Formula & Symmetry & System & Functional & Result \\
\hline
Bi4Sb2Se3 & P-3m1 & - & rev-vdW-DF2 & volumetric mass density 8.01 g/cm^3; ΔE vs. competing phases 53 meV per atom \\
BaSrNiWO6 & F-43m & wavelength: 589 & HSE06 with independent particles, at long wavelengths & HSE06 independent-particle refractive index in the long-wavelength limit 2.11; Δn(ω→0) (IPA on HSE06 bands) 0.000 \\
SrMgZr7O16 & P1 & - & r²SCAN0 & computed E_g^dir 6.57 eV; volumetric mass density 5.40 g/cm^3; ΔE vs. competing phases 68 meV per atom \\
NaGdO2 & I41/amd & - & r²SCAN+U ΔSCF, scaled to measurement & predicted lowest Ce³⁺ 4f → 5d excitation energy 3.00 eV \\
Sc3Os2Tl & P4/mmm & - & r2SCAN meta-GGA & formation energy -0.46 eV atom⁻¹ \\
CsMo6Te7 (11-20) surface & R-3 & - & RPBE & surface energy γ 0.10 J/m^2 \\
Sc2Ti2O7 & C2/m & - & HSE06 with spin-orbit coupling where it matters, at 300 K & m*_DOS,h (HSE06) 4.83 m0 \\
wurtz-stannite Li2CdGeO4 & - & - & r2SCAN meta-GGA & B_0 83 GPa \\
AgAu5Ga & P4/mmm & - & r2SCAN meta-GGA & magnetization M 0.00 Bohr magnetons per atom \\
LiScO2 & I41/amd & - & r²SCAN+rVV10 & shear elastic modulus 90 GPa; E 220 GPa \\
TaNi2Te3 & P21/m & - & r²SCAN+rVV10 & volumetric mass density 8.28 g/cm^3; ΔE vs. competing phases 2 meV per atom; E_coh 4.66 eV atom⁻¹; DOS at E_F 0.38 per eV per atom \\
ZrPtZn5 & P4/mmm & - & r2SCAN meta-GGA & shear elastic modulus 50 GPa; E 130 GPa \\
chalcopyrite AgGaSe2 & I-42d & - & r2SCAN meta-GGA & shear elastic modulus 17.3 GPa; E 47.1 GPa \\
NiTa2O6 & P42/mnm & - & r²SCAN+U & volumetric mass density 8.41 g/cm^3; ΔE vs. competing phases -35 meV per atom \\
MgSnAsP (001) surface & I212121 & - & DD-RSH-CAM, as a correction to r²SCAN+rVV10 & depth of the valence band maximum below the vacuum level from DD-RSH-CAM 5.74 eV; E_vac − E_CBM (DD-RSH-CAM) 3.69 eV \\
ordered ZnSn0.5Si0.5N2 & Pmn21 & Cr on the Sn site & the study of a defect (r²SCAN, against HSE06's band edges) & E_form (mid-gap Fermi level, growth conditions favoring the defect) 0.88 eV \\
LaOS & Cmce & - & r2SCAN meta-GGA & volumetric mass density 5.29 g/cm^3; ΔE vs. competing phases -4 meV per atom; E_coh 6.13 eV atom⁻¹ \\
layered perovskite BaLa2In2O7 (111) surface & - & - & r2SCAN meta-GGA & surface energy γ 1.06 J/m^2 \\
Zn8Ti6GeOsN16 & P1 & non-spin-polarized & r²SCANh & mean atomic volume 11.9 Å3/atom \\
Ni5SbTe2 & I4/mmm & - & r²SCAN+rVV10 & shear elastic modulus 32 GPa; E 79 GPa \\
Mg6PdIn3 & P4/mmm & - & r²SCAN+rVV10 & mean atomic volume 20.8 Å3/atom \\
Zn26SnO27 & F-43m & temperature: 300, carriers: electrons, doping: 19 & r²SCAN's bands with HSE06's correction to the gap (without spin-orbit coupling) & computed band gap of the band structure used 1.11 eV \\
KSbCl4 (010) surface & P2/c & - & r²SCAN+rVV10 & electron affinity (semilocal DFT) 3.35 eV; depth of the valence band maximum below the vacuum level in semilocal DFT 6.93 eV \\
Pt2Al3 & P-3m1 & (01-11) surface & r²SCAN+rVV10 & surface energy γ 1.57 J/m^2 \\